Computed values

| crystal | system | functional | remark | electric quadrupole interaction constant C_Q(⁶⁷Zn) [MHz] | asymmetry parameter η of the electric field gradient tensor |
|---|---|---|---|---|---|
| InGaZnO4 in a low-density amorphous state at 4.75 g/cm³ | Zn atom (bonded to 4 O at 1.92 to 2.07 Å), melt-quench model no. 7, without defects | DFT (r2SCAN) | such values missed their lab check; a learned potential made the glass | 44.5 | 0.31 |